Simulation summary

Crystal; Method; Barrier height for holes going from the film to the substrate [eV]; Barrier height for electrons going from the substrate to the film [eV]
hexagonal AlN(10-10)/orthorhombic Ca2Sn(001) interface, lattice match 3; r2SCAN+rVV10 with HSE06 band edges; -3.92; 1.35
C2221 Y3TaO7(010) on Pca21 HfO2(100); r2SCAN+rVV10 with HSE06 band edges; 1.81; 0.832
tetragonal BaS3(100)/orthorhombic RuGa2(001) interface; r2SCAN+rVV10 with HSE06 band edges; -0.919; 0.943
orthorhombic P2O5(100)/cubic ZnSe(110) interface; r2SCAN+rVV10 with HSE06 band edges; -4.91; 0.358